an O vacancy with added N near the interface of monoclinic HfO2(001) on amorphous SiO2, 0.8 Å into the monoclinic HfO2 from interface 2 by DFT-HSE06 (remark: one site in one model; this method missed its lab check) -> Fermi contact coupling of 14N at the atom carrying the most spin, charge state +2 28.3 MHz